Simulation summary

At the r2SCAN meta-GGA level, HfTiW (Imma) shows a states at Fermi level with spin-orbit coupling of 1.47 per eV per atom and a cohesive energy with spin-orbit coupling of 6.07 eV/atom. According to r2SCAN+rVV10, Y10SiSb5 (Pmc21) has a states at Fermi level with spin-orbit coupling of 0.68 per eV per atom. According to r2SCAN meta-GGA, WFe3Pd12 (P4/mmm) has a states at Fermi level with spin-orbit coupling of 0.39 per eV per atom. At the r2SCAN meta-GGA level, Ir5Zn2AlB2 (P4/mbm) shows a states at Fermi level with spin-orbit coupling of 0.24 per eV per atom and a cohesive energy with spin-orbit coupling of 5.47 eV/atom. At the r2SCAN meta-GGA level, W5Mo7 (P2/m) shows a states at Fermi level with spin-orbit coupling of 0.50 per eV per atom. At the r2SCAN+rVV10 level, La5AsTe5 (C2/m) shows a states at Fermi level with spin-orbit coupling of 0.39 per eV per atom. At the r2SCAN+rVV10 level, Cs2Pd2NpS4 (C2/m) shows a states at Fermi level with spin-orbit coupling of 0.30 per eV per atom. At the r2SCAN meta-GGA level, Ti2Rh5Sn (Pbam) shows a states at Fermi level with spin-orbit coupling of 0.38 per eV per atom. At the r2SCAN meta-GGA level, SrAu2GaAl (P4/nmm) shows a states at Fermi level with spin-orbit coupling of 0.42 per eV per atom. At the r2SCAN meta-GGA level, AuZn6Ga2 (Immm) shows a states at Fermi level with spin-orbit coupling of 0.30 per eV per atom. According to r2SCAN meta-GGA, HfNbAl6 (P4/mmm) has a states at Fermi level with spin-orbit coupling of 0.22 per eV per atom and a cohesive energy with spin-orbit coupling of 4.69 eV/atom. At the r2SCAN meta-GGA level, ScMgAu6 (C2/m) shows a states at Fermi level with spin-orbit coupling of 0.39 per eV per atom.